Simulation summary

When Ca4PS2Br (P2/m) is calculated with r2SCAN+SOC, the r2SCAN Eg w/ SOC is 1.03 eV. When rhombohedral Sr3YIrO6 (#167) is calculated with r2SCAN+SOC, the r2SCAN Eg w/ SOC is 2.64 eV. When ThZnPN (R-3m) is calculated with r2SCAN+SOC, the r2SCAN Eg w/ SOC is 1.31 eV. When triclinic Li4TeO5 (#2) is calculated with r2SCAN+SOC, the r2SCAN Eg w/ SOC is 3.76 eV. When rhombohedral NaCa2GaCl6 (#146) is calculated with r2SCAN+SOC, the r2SCAN Eg w/ SOC is 4.24 eV. We ran r2SCAN+SOC on monoclinic Cs3Hf2P5S18 (#9) and found that its r2SCAN Eg w/ SOC is 2.48 eV. We ran r2SCAN+SOC on orthorhombic ScSI (#59) and found that its r2SCAN Eg w/ SOC is 1.85 eV. When tetragonal BeIn2S4 (#121) is calculated with r2SCAN+SOC, the r2SCAN Eg w/ SOC is 2.17 eV. When monoclinic Na2ScInS4 (#10) is calculated with r2SCAN+SOC, the r2SCAN Eg w/ SOC is 1.78 eV. When hexagonal AcZn3N3 (#176) is calculated with r2SCAN+SOC, the r2SCAN Eg w/ SOC is 0.79 eV. When monoclinic Ca3Si8P14 (#14) is calculated with r2SCAN+SOC, the r2SCAN Eg w/ SOC is 1.12 eV. When monoclinic C12H11N3O (#4) is calculated with r2SCAN+SOC, the r2SCAN Eg w/ SOC is 2.20 eV. When RbK2YF6 (P21/c) is calculated with r2SCAN+SOC, the r2SCAN Eg w/ SOC is 7.16 eV. We ran r2SCAN+SOC on InTi2(PO4)3 (R-3c) and found that its r2SCAN Eg w/ SOC is 2.09 eV. When Pb(HF2)F3 (C2/c) is calculated with r2SCAN+SOC, the r2SCAN Eg w/ SOC is 3.04 eV. When LaSc3(BO3)4 (C2/c) is calculated with r2SCAN+SOC, the r2SCAN Eg w/ SOC is 4.97 eV.